## 4H-SiC (space group P6_3mc), H interstitial adjacent to a C vacancy, 4H polytype, charge 0, spin 1/2, on the quasi-cubic site of C, about Cs symmetry, nucleus: C with 4 Si at 1.88 to 1.91 Å, 4.82 Å from the atom with the most spin
HSE06 results
isotropic ¹³C hyperfine coupling a: 25.8 MHz
axial ¹³C hyperfine coupling b (A∥ = a + 2b): 3.49 MHz
net spin on the atom (in its Voronoi cell): 0.041 electrons
net s spin on the atom (in its PAW sphere): 0.004 electrons
net p spin on the atom (in its PAW sphere): 0.017 electrons

## cubic diamond (C), substitutional N atom, charge 0, spin 1/2, about C3v symmetry, nucleus: C with 3 C at 1.48 Å, with the most spin
PBEsol on HSE06 geometries results
isotropic ¹³C hyperfine coupling a: 145 MHz
axial ¹³C hyperfine coupling b (A∥ = a + 2b): 59.3 MHz
net spin on the atom (in its Voronoi cell): 0.498 electrons